Calculated properties

crystal & symmetry & experimental value & theory & result \\
\hline
CSi7 & R3, #146 & - & Tersoff (force field) & volume 15.6 Å³ per atom \\
Al2Mo & Fmmm, #69 & Al2Mo (phase not stated): band gap = 0 eV (metallic, no gap) & PBEsol & calculated band gap 0.00 eV \\